Crystal, System, Theory, Remark, Result
amorphous Ga-Zn mixed oxide with a molar Ga-to-Zn ratio of 5:1, "O atom (bonded to 2 Ga and 1 Zn; to 3 Ga without the defect; 2.69 Å from the defect) at interstitial H (charge -1; as H on metal; nearest metals Ga at 1.6 Å, Ga at 2.7 Å, Ga at 3.2 Å, Ga at 3.2 Å and Zn at 3.4 Å)", DFT (r2SCAN), such values missed their lab check; a learned potential made the glass; usually not the lowest form at this charge; includes a lasting rearrangement of the glass, quadrupole coupling C_Q of ¹⁷O 4.37 MHz; field-gradient asymmetry η 0.13
amorphous InGaZnO4 (cooled at 3 K/ps), "O atom (bonded to 2 In and 2 Zn at 2.02 to 2.12 Å), defect-free, quenched sample 6", HSE06 on r2SCAN geometries, such values missed their lab check; a learned potential made the glass, quadrupole coupling C_Q of ¹⁷O 3.18 MHz
"amorphous mixed oxide of indium, gallium and zinc in the atomic proportions 1:4:1", "O atom (bonded to 3 Ga at 1.87 to 2.09 Å), defect-free, quenched sample 4", HSE06 on r2SCAN geometries, such values missed their lab check; a learned potential made the glass, quadrupole coupling C_Q of ¹⁷O 5.28 MHz
amorphous In-Zn mixed oxide with a molar In-to-Zn ratio of 1:2, "O atom (bonded to 1 In and 3 Zn; 2.67 Å from the defect) at an O vacancy holding one H (charge -1; as H on metal; the missing O was bonded to 2 In and 2 Zn; nearest metals In at 1.9 Å, Zn at 2.1 Å, Zn at 2.1 Å, In at 2.2 Å and Zn at 3.5 Å)", HSE06 on r2SCAN geometries, "such values missed their lab check; a learned potential made the glass; it may ionize in a larger cell; metals trap two of the electrons, and in HSE06 such forms are almost never as stable as charge +1", quadrupole coupling C_Q of ¹⁷O -4.44 MHz